DFT results

[r2SCAN+rVV10] C₁₁H₂₂N₂S₄ (P2₁): electron effective mass m* = 3.50 m₀
[r2SCAN + spin-orbit coupling] TlAsO₃ (P3̄1c): r2SCAN Eg w/ SOC = 2.43 eV
[DFT (r2SCAN)] Pt₆CdSn (P4/mmm): V/N = 16.1 Å³/atom
[DFT (r2SCAN)] Hf₃Cu₂Au (P4mm): ρ × λ (worst axis) = 24.7 ×10⁻¹⁶ Ω m², spin polarization of the current = -20 %